DFT results

* Mg4Ga2AsPN8 (Pm, #6): PET-MAD-S 1.6 (machine-learned potential) formation enthalpy -0.83 eV per atom
* ordered LaP0.5Sb0.5 (P4/mmm, #123): PET-OMat-S (machine-learned potential) formation enthalpy -1.34 eV per atom